Computed values

CdZnTe2 in P-4m2 was studied in r²SCAN+rVV10, where its mean linear thermal expansion at 300 K equals 7.1 ppm/K, its mean linear thermal expansion from 300 to 1000 K equals 7.4 ppm/K, its fully quasi harmonic thermal expansion at 300 K equals 7.4 ppm/K, its mean Gruneisen parameter at 300 K equals 0.77, its thermal pressure at 300 K equals 0.98 MPa/K and its zero point swelling equals 0.31 % of volume.